Calculated properties

With DFT-PBE, we obtain for ordered Ga0.75Al0.25As0.5Sb0.5 [#160] (+0.75% equibiaxial strain in (0001)) a strain along the (0001) plane normal of -0.377 %.
With DFT-PBE, we obtain for ZnSiN2 [#166] (-1% equibiaxial strain in (0001)) a strain along the (0001) plane normal of 0.373 %.
Calculations on ordered LiTa0.5Nb0.5O3 [#146] (+1.2% equibiaxial strain in (0001)) with DFT-PBE yield a strain along the (0001) plane normal of -0.659 %.
Calculations on TaSiC2 [P3m1] (+1% biaxial strain in the (0001) plane) with DFT-PBEsol yield a strain along the (0001) plane normal of -0.743 %.
With DFT (r2SCAN), we obtain for Bi2FeAlO6 [R3] (+2% biaxial strain in the (0001) plane) (remark: not the ground state) a strain along the (0001) plane normal of -0.873 %.
Calculations on BiRuO3 [R3c] (+1.5% biaxial strain in the (0001) plane) with DFT-PBE yield a strain along the (0001) plane normal of -1.834 %.
Calculations on ordered W0.5Mo0.5Co3 [#187] (-1% equibiaxial strain in (0001)) with DFT-PBEsol yield a strain along the (0001) plane normal of 0.605 %.
Calculations on NbWSSe3 [P3m1] (+2% biaxial strain in the (0001) plane) with r2SCAN+D3(BJ) yield a strain along the (0001) plane normal of -0.617 %.
With DFT-PBEsol, we obtain for ordered Hf0.25Zr0.75 [#194] (-0.8% equibiaxial strain in (0001)) a strain along the (0001) plane normal of 0.641 %.
With DFT-PBE, we obtain for FeAl2F9 [P-3m1] (+2% biaxial strain in the (0001) plane) a strain along the (0001) plane normal of -2.101 %.
Calculations on Ge2SbAsTe5 [#156] (+0.8% equibiaxial strain in (0001)) with rev-vdW-DF2 yield a strain along the (0001) plane normal of -0.809 %.
With DFT-PBEsol, we obtain for Ga4AsSb3 [R3m] (+1.5% biaxial strain in the (0001) plane) a strain along the (0001) plane normal of -0.801 %.
Calculations on ordered In0.5Ga0.5P0.5Sb0.5 [#156] (-2% equibiaxial strain in (0001)) with DFT-PBE yield a strain along the (0001) plane normal of 1.035 %.
Calculations on Hf5CN4 [R-3m] (+0.75% biaxial strain in the (0001) plane) with DFT (LDA) yield a strain along the (0001) plane normal of -0.587 %.
With DFT-PBE, we obtain for heazlewoodite (Ni3S2) (-1.5% equibiaxial strain in (0001)) a strain along the (0001) plane normal of 1.125 %.
Calculations on RhPt2 [P-3m1] (+0.75% biaxial strain in the (0001) plane) with DFT-PBE yield a strain along the (0001) plane normal of -0.708 %.
Calculations on Mn6IrPt [P-6m2] (+1% biaxial strain in the (0001) plane) with DFT-PBE yield a strain along the (0001) plane normal of -0.561 %.
With PBE+D3(BJ), we obtain for rhombohedral SbI3 (+1% equibiaxial strain in (0001)) a strain along the (0001) plane normal of -0.620 %.
Calculations on smithsonite (ZnCO3) (+1.6% equibiaxial strain in (0001)) with DFT (r2SCAN) yield a strain along the (0001) plane normal of -1.557 %.
With DFT (LDA), we obtain for ordered Ga0.5Al1.5O3 [#146] (-0.75% equibiaxial strain in (0001)) a strain along the (0001) plane normal of 0.440 %.
With DFT-PBEsol, we obtain for BiMg [#187] (-2% equibiaxial strain in (0001)) a strain along the (0001) plane normal of 2.069 %.
With DFT-PBE, we obtain for Li2Fe3TeO8 [P63mc] (+1.5% biaxial strain in the (0001) plane) a strain along the (0001) plane normal of -0.999 %.
With DFT-PBEsol, we obtain for YMn3Nb3Ge6 [P6mm] (+1.6% biaxial strain in the (0001) plane) a strain along the (0001) plane normal of -0.849 %.
Calculations on layered NbLiO2 (+0.5% equibiaxial strain in (0001)) with DFT-PBE yield a strain along the (0001) plane normal of -0.160 %.
With DFT-PBEsol, we obtain for Al2PSb [R3m] (+1% biaxial strain in the (0001) plane) a strain along the (0001) plane normal of -0.541 %.
With DFT-PBEsol, we obtain for ordered InP0.8Sb0.2 [#160] (-1% equibiaxial strain in (0001)) a strain along the (0001) plane normal of 0.622 %.
With DFT-PBEsol, we obtain for Al3ScZn2O8 [#166] (+1.6% equibiaxial strain in (0001)) a strain along the (0001) plane normal of -0.938 %.
With DFT (LDA), we obtain for ordered Ge1.5Si1.5N4 [#146] (-0.8% equibiaxial strain in (0001)) a strain along the (0001) plane normal of 0.427 %.
Calculations on Co2PdNi2 [R-3m] (+1% biaxial strain in the (0001) plane) with DFT-PBEsol yield a strain along the (0001) plane normal of -0.640 %.
Calculations on ordered GaP0.4As0.6 [#160] (-4.5% equibiaxial strain in (0001)) with DFT-PBEsol yield a strain along the (0001) plane normal of 2.218 %.
With DFT (r2SCAN), we obtain for ordered ZnSn0.5Si0.5O3 [#146] (-2.4% equibiaxial strain in (0001)) a strain along the (0001) plane normal of 1.763 %.
Calculations on ordered W0.5Mo0.5Se0.75Te1.25 [#156] (+0.8% equibiaxial strain in (0001)) with rev-vdW-DF2 yield a strain along the (0001) plane normal of -0.383 %.